First-principles data

formula	space group	system	functional	dNN(Nb–As) at q = +1 [Å]	Nb dopant offset from the lattice site at q = +1 [Å]	dNN(Nb–As) at q = 0 [Å]	Nb dopant offset from the lattice site at q = 0 [Å]
zinc blende GaAs	F-43m	niobium on the gallium site	DD-RSH-CAM	2.50	0.13	2.51	0.09